1. trigonal CoNiCu in P3m1, trigonal: r2SCAN meta-GGA imaginary dielectric function ε2 (interband only) at 3 eV 13, imaginary dielectric function ε2 (interband only) at 5 eV 4.4
2. tetragonal ordered CaIn0.2Ga0.8 in P4/mmm, tetragonal: r2SCAN meta-GGA orbital-resolved DOS at EF for Ca 3d (eV⁻¹ per Ca atom) 0.30, orbital-resolved DOS at EF for In 5s (eV⁻¹ per In atom) 0.046, orbital-resolved DOS at EF for In 5p (eV⁻¹ per In atom) 0.50, orbital-resolved DOS at EF for Ga 4s (eV⁻¹ per Ga atom) 0.040, orbital-resolved DOS at EF for Ga 4p (eV⁻¹ per Ga atom) 0.49
3. C6H6NO8PrS in P-1: r2SCAN+rVV10 electron occupation of the 2p subshell per nitrogen atom 2.6, occupied N 2p band centre relative to the VBM -6.91 eV, electron occupation of the 1s subshell per hydrogen atom 0.6, occupied H 1s band centre relative to the VBM -6.22 eV, electron occupation of the 5d subshell per praseodymium atom 1.1, occupied Pr 5d band centre relative to the VBM -4.18 eV
4. BaCoSn3 in I4mm: r2SCAN meta-GGA ΔEf -0.33 eV atom⁻¹